{"compound": "Sb2O5", "space_group": "P21/c", "system": "+1.6% biaxial strain in the (100) plane", "method": "r2SCAN", "electron effective mass [m0]": 0.24}
{"compound": "Al2LaLuO6", "space_group": "P4/mmm, No. 123", "system": "P = 10 GPa", "method": "r2SCAN", "electron effective mass [m0]": 0.50}